crystal & symmetry & case & theory & remark & result \\
\hline
hexagonal TaN & P-62m, #189 & (10-10) face, ε-phase structure, 18.0 Å slab, relaxed in the 1×1 cell, cut between atomic planes 1.50 Å apart, with Ta and N outermost on one side and Ta on the other, on the side cut with Ta and N outermost, for the N atom 0.10 Å below the outermost atom & DFT (r2SCAN) & r2SCAN probably overstates the clean faces' magnetism; may depend on the slab's thickness & outward relaxation relative to the bulk-terminated position -0.10 Å; in-plane displacement from the bulk position 0.02 Å; Bader charge -1.48 e; d_min(N-Ta) 1.913 Å; atomic moment μ_at 0.02 μ_B \\
cubic TiN & Fm-3m, #225 & open step along [11-2] on the N-terminated (111) surface, one-layer unreconstructed step of the (243) vicinal (terraces 8.9 Å), PBEsol second-ranked edge termination at midway chemical potentials, lowest-coordinated N has 2 neighbours, stoichiometric, for the 5-fold N atom, 2.53 Å neighbour cutoff & DFT (PBEsol) & - & displacement u_⊥ from the bulk lattice site (normal to the vicinal plane, positive outwards) -0.16 Å; average bond length change relative to bulk 0.5 % \\